DFT results

crystal  space group  system  functional  remark  result
Re (rhenium)  No. 194  Ru(Re) defect  PBEsol on r²SCAN geometries  not checked against measurements  solution energy (against bulk Ru) -0.21 eV
amorphous MgSiO3 with one added Cu atom  -  charge 0, mean over cells' lowest sites  DD-PBE0 on r²SCAN geometries  not checked against measurements; a learned potential made the glass; the glass settled further in some cells  solution energy (against a free Cu atom) -0.43 eV
TiTaN2  No. 141  W(Ti) defect, an ordered alloy  r2SCAN  not checked against measurements  solution energy (against bulk W and bulk Ti) 3.79 eV
amorphous CaMgSi2O6 with one added Co atom  -  charge 0, mean over cells' lowest sites  r2SCAN  not checked against measurements; a learned potential made the glass  solution energy (against bulk Co) 2.52 eV; solution energy (against a free Co atom) -2.10 eV
amorphous TaC with one added Ru atom  -  relaxed from the largest voids, mean over sites  PBEsol on r²SCAN geometries  not checked against measurements; a learned potential made the glass; the glass settled further at some sites  solution energy (against bulk Ru) -0.52 eV
amorphous ZrO2 network  -  one He atom, at one cell's lowest site, centred 2.43 Å from the nearest atom of the undisturbed glass, closest contact He to Zr 2.48 Å  r²SCAN+rVV10  not checked against measurements; a learned potential made the glass  solution energy (from the free gas, negative if bound) 0.18 eV; zero-point correction to the solution energy 0.06 eV
Ni3Al (trinickel aluminide)  No. 221  C bound to the Ni vacancy, C next to 5 Ni, including the vacancy's formation, C taken from CH4 with release of H2, removed Ni referred to the pure element  RPBE on rescaled r²SCAN geometries  not checked against measurements; run without spin, though r2SCAN would give the crystal moments  solution energy (without zero-point energy) 2.50 eV; solution energy (with zero-point energy from r2SCAN) 1.97 eV
CuAl2  I4/mcm  Fe on Al's site, rich limits set by the pure elements or spontaneous vacancies, ignoring other compounds  optB86b-vdW on r²SCAN geometries  not checked against measurements  solution energy (Cu-rich, Fe from bulk Fe) 0.69 eV; solution energy (Al-rich, Fe from bulk Fe) 0.93 eV
Nb4N3  No. 139  Al(Nb) defect, the lowest of the inequivalent sites, rich limits set by the pure elements or spontaneous vacancies, ignoring other compounds  optB86b-vdW on r²SCAN geometries  not checked against measurements  solution energy (Nb-rich, Al from bulk Al) 0.85 eV; solution energy (N-rich, Al from bulk Al) -1.16 eV
NiSi (nickel monosilicide)  No. 62  Mn(Si) defect  RPBE on r²SCAN geometries  not checked against measurements  solution energy (against bulk Mn and bulk Si) 1.06 eV
Ge-atom interstitial in amorphous SiCN:H film material with hydrogen concentration of 39 at.%  -  charge +1, Fermi level at mid-gap, mean over cells' lowest sites  DD-PBE0 on r²SCAN geometries  not checked against measurements; the glass is a bond-switching model  solution energy (against a free Ge atom) -1.25 eV
low-density a-SiO2 with one extra Mg atom  -  charge +1, Fermi level at mid-gap, mean over cells' lowest sites  r2SCAN  not checked against measurements; the glass is a bond-switching model  solution energy (against bulk Mg) 0.73 eV; solution energy (against a free Mg atom) -0.98 eV
an extra Al atom in organosilicate glass (SiCOH) with two methyl groups to three Si  -  charge +1, Fermi level at mid-gap, mean over cells' lowest sites  DD-PBE0 on r²SCAN geometries  not checked against measurements; the glass is a bond-switching model  solution energy (against a free Al atom) -3.21 eV
a-SiCN:H (39 at.% H, Si36N22C28H54)  -  one NH3 molecule, at one cell's lowest site, centred 0.33 Å from the nearest atom of the undisturbed glass, closest contact N to Si 1.80 Å  r²SCAN on r²SCAN+rVV10 geometries  not checked against measurements; the glass is a bond-switching model; bonds of the glass change  solution energy (from the free gas, negative if bound) -1.07 eV
a-SiOCN containing 11 at.% H (Si40O40N18C10H14 cell)  -  one triplet O2 molecule, at one cell's lowest site, centred 2.77 Å from the nearest atom of the undisturbed glass, closest contact O to H 2.52 Å  PBE0-D3(BJ) on r²SCAN+rVV10 geometries  not checked against measurements; the glass is a bond-switching model; the search can miss sites where the gas takes an electron or reacts  solution energy (from the free gas, negative if bound) -0.23 eV
amorphous In2O3 with one added Mo atom  -  charge +6, Fermi level at mid-gap, mean over cells' lowest sites  r2SCAN  not checked against measurements; a learned potential made the glass  solution energy (against bulk Mo) -6.80 eV; solution energy (against a free Mo atom) -12.42 eV
porous organosilicate glass (SiCOH) with a CH3:Si ratio of 2:3 (Si27C18O45H54 model)  -  one Ar atom, at one cell's lowest site, centred 2.83 Å from the nearest atom of the undisturbed glass, closest contact Ar to H 2.98 Å  PBE0-D3(BJ) on r²SCAN+rVV10 geometries  not checked against measurements; the glass is a bond-switching model  solution energy (from the free gas, negative if bound) -0.18 eV
amorphous Y2O3 network  -  one H2O molecule, at one cell's lowest site, centred 2.45 Å from the nearest atom of the undisturbed glass, closest contact H to O 1.54 Å  r²SCAN on r²SCAN+rVV10 geometries  not checked against measurements; a learned potential made the glass; for the intact gas, which may also react with the glass  solution energy (from the free gas, negative if bound) -0.99 eV
borophosphosilicate glass with three B and two P to 14 Si (modelled as Si28B6P4O75)  -  one NO molecule, at one cell's lowest site, centred 2.76 Å from the nearest atom of the undisturbed glass, closest contact N to O 2.68 Å  r²SCAN on r²SCAN+rVV10 geometries  not checked against measurements; the glass is a bond-switching model; the search can miss sites where the gas takes an electron or reacts  solution energy (from the free gas, negative if bound) -0.10 eV
MoSi2 (molybdenum disilicide)  No. 139  Ag(Mo) defect, rich limits set by the pure elements or spontaneous vacancies, ignoring other compounds  optB86b-vdW on r²SCAN geometries  not checked against measurements; may not be converged with the cell's size  solution energy (Mo-rich, Ag from bulk Ag) 3.96 eV; solution energy (Si-rich, Ag from bulk Ag) 2.58 eV
Ti2AlC  No. 194  B bound to the Ti vacancy, B next to 3 C, including the vacancy's formation, B taken from B2H6 with release of H2, removed Ti referred to the pure element  r2SCAN  not checked against measurements  solution energy (without zero-point energy) 4.14 eV; solution energy (with zero-point energy) 3.81 eV
FSG (SiOF) with 7 at.% F (modeled as Si36F8O68)  -  one Cl2 molecule, at one cell's lowest site, centred 3.38 Å from the nearest atom of the undisturbed glass, closest contact Cl to F 2.82 Å  PBE0-D3(BJ) on r²SCAN+rVV10 geometries  not checked against measurements; the glass is a bond-switching model  solution energy (from the free gas, negative if bound) -0.54 eV
TiAl3  I4/mmm  Ge on Al's site, the lowest of the inequivalent sites  PBEsol on r²SCAN geometries  not checked against measurements  solution energy (against bulk Ge and bulk Al) -0.28 eV
amorphous AlN with one added Ga atom  -  charge +3, Fermi level at mid-gap, mean over cells' lowest sites  r2SCAN  not checked against measurements; a learned potential made the glass  solution energy (against bulk Ga) 2.38 eV; solution energy (against a free Ga atom) -0.46 eV